crystal & symmetry & case & theory & result \\
\hline
PtSnSe & #29 & - & HSE06 & computed electronic band gap 0.7 eV \\
delafossite CuInO2 & R-3m & carriers: electrons & PBEsol, with the gap widened to HSE06's & high-frequency dielectric constant with the band gap corrected to the HSE06 value 4.7; ε$_{static}$ (E$_g$ widened to the HSE06 value) 8.1 \\
NaGdTaNbO$_7$ & #74 & - & HSE06 & computed E$_g$^dir 2.81 eV \\
sodium lanthanum oxide & #141 & - & r2SCAN+rVV10 & density ρ 4.96 g/cm³; decomposition energy (negative if stable) -63 meV atom⁻¹; energy of cohesion 5.69 eV atom⁻¹ \\
HgMoAsPSe2 & P3m1 & - & DD-RSH-CAM with spin-orbit coupling & computed DD-RSH-CAM E$_g$(min. direct) − E$_g$(fundamental) 0.00 eV \\
MgCdI$_4$ & #166 & - & HSE06+D3 & magnetic moment per atom 0.0 μ_B/atom \\
Li$_{12}$Ca$_2$La$_2$Te$_3$ & #166 & - & r2SCAN & magnetic moment per atom 0.0 μ_B/atom \\
PaBi & #166 & - & r2SCAN & max. atomic moment 1.36 Bohr magnetons; saturation magnetisation μ_0M_s 0.00 T; abs((N_↑ − N_↓)/(N_↑ + N_↓)) at E$_F$ 0.00 %; energetic preference for ferromagnetism over the lowest-lying alternative ordering -63 meV per magnetic atom \\